Computed values

SrPd2Au4 [I4/mmm], (100) surface, 3.5 Å film by PBEsol -> surface energy per unit area 1.40 J/m2
NiCu8Ga6 [R-3], (0001) surface, 9.9 Å film by PBEsol -> surface energy per unit area 1.20 J/m2
HgZn3S4 [P3m1], (11-20) surface, 9.6 Å film by HISS (remark: doubtful: it includes the strain energy of another functional's geometry) -> surface energy per unit area 0.36 J/m2
(110)-oriented Al4 Co1 Ni2 Pt1 surface [P4mm, #99], 4.1 Å thick film by r²SCAN -> surface energy per unit area 1.71 J/m2
(010)-oriented Pt2 Ti1 surface [Immm, #71], 9.4 Å thick film by r²SCAN -> surface energy per unit area 2.70 J/m2
(010)-oriented Ba1 Pt1 Zn3 surface [Cmc2$_{1}$, #36], 6.0 Å thick film by r²SCAN -> surface energy per unit area 0.62 J/m2
LaAu2In [P63/mmc], (11-20) surface, 12.0 Å film by PBEsol -> surface energy per unit area 0.98 J/m2
(11$\bar{2}$0)-oriented Co1 Pd1 surface [P$\bar{6}$m2, #187], 6.6 Å thick film by MEAM (force field) -> surface energy per unit area 1.93 J/m2
Sr6Rh2Ag [P-31m], (10-11) surface, 9.5 Å film by r²SCAN+SOC (remark: doubtful: it includes the strain energy of another functional's geometry) -> surface energy per unit area 0.48 J/m2
(001)-oriented Nb1 Si1 V1 surface [Pnma, #62], 7.9 Å thick film by r²SCAN -> surface energy per unit area 2.94 J/m2
(110)-oriented B2 OsAl surface, 12.7 Å thick film by HSEsol (remark: doubtful: it includes the strain energy of another functional's geometry) -> surface energy per unit area 2.91 J/m2
(010)-oriented As1 Ga1 In2 P2 surface [Cm, #8], 8.2 Å thick film by PBEsol -> surface energy per unit area 0.64 J/m2
MnRh2Al3 [P4/mmm], (101) surface, 11.2 Å film by BLYP (remark: doubtful: it includes the strain energy of another functional's geometry) -> surface energy per unit area 1.69 J/m2
CsZnI3 [C2/m], (110) surface, 8.2 Å film by r²SCAN -> surface energy per unit area 0.09 J/m2
(100)-oriented Au1 Bi2 Sn1 surface [Pmmn, #59], 5.9 Å thick film by r²SCAN -> surface energy per unit area 0.44 J/m2
(100)-oriented Au2 Ba1 Ga1 Ge1 surface [P4/nmm, #129], 4.6 Å thick film by r²SCAN -> surface energy per unit area 0.68 J/m2
(110)-oriented In1 Pd1 Pt1 Sc1 surface [F$\bar{4}$3m, #216], 4.6 Å thick film by HSE06 (remark: doubtful: it includes the strain energy of another functional's geometry) -> surface energy per unit area 1.19 J/m2
TiPdNiAl [F-43m], (110) surface, 8.5 Å film by SevenNet-l3i5 (machine-learned potential) -> surface energy per unit area 1.35 J/m2
(010)-oriented Au1 Zn5 surface [P2$_{1}$/m, #11], 12.0 Å thick film by HSE06 (remark: doubtful: it includes the strain energy of another functional's geometry) -> surface energy per unit area 0.95 J/m2
(010)-oriented Ca1 P4 surface [P2$_{1}$/c, #14], 5.2 Å thick film by BLYP (remark: doubtful: it includes the strain energy of another functional's geometry) -> surface energy per unit area 0.53 J/m2
(110)-oriented Au1 Ba1 O2 surface [C2/m, #12], 20.6 Å thick film by PBEsol+D3(BJ) (remark: doubtful: it includes the strain energy of another functional's geometry) -> surface energy per unit area 1.40 J/m2
(101)-oriented Ba3 O6 Y2 surface [I4/mmm, #139], 12.8 Å thick film by MACE-MPA-0 (machine-learned potential) -> surface energy per unit area 0.53 J/m2
(11$\bar{2}$0)-oriented Cu2 P2 Th1 surface [P$\bar{3}$m1, #164], 7.9 Å thick film by r²SCAN+SOC (remark: doubtful: it includes the strain energy of another functional's geometry) -> surface energy per unit area 1.13 J/m2
CaBiO2I [Cmcm], (110) surface, 15.7 Å film by HSE06 -> surface energy per unit area 0.56 J/m2